Simulation summary

Formula & Case & Theory & Remark & Lowest principal value of the elastic dipole (positive if it expands the crystal) (charge -1, Fermi level at the valence band top) [eV] & Middle principal value of the elastic dipole (positive if it expands the crystal) (charge -1, Fermi level at the valence band top) [eV] & Highest principal value of the elastic dipole (positive if it expands the crystal) (charge -1, Fermi level at the valence band top) [eV] \\
\hline
gallium monoarsenide & phosphorus interstitial (P$_{i}$), in the lowest-energy configuration along its migration path & DFT-PBEsol & the same calculation in r2SCAN missed its lab check & 5.8 & 9.0 & 13.9 \\